According to r²SCAN+rVV10, cubic InP(111)B on an InSe(0001) [P63/mmc] substrate has a work of separation of 0.351 J m-2, a shortest nearest-neighbour distance across the interface of 2.69 angstrom and an interfacial dipole shift of 0.329 eV.